Calculated properties

Task: estimate the RPBE result for a Si dangling bond (backed by three C) near the interface of SiO2 on the polar faces of 4H-SiC (0.8 Å into the 4H-SiC from interface 1, the Si face, (0001), of 4H-SiC against SiO2, total charge 0, reaction: Si-H + H2O → Si-OH + H2) (remark: one path at one site in one model; not checked against measurements).
Answer: forward barrier 1.90 eV, reverse barrier 1.86 eV and reaction energy (final less initial state) 0.04 eV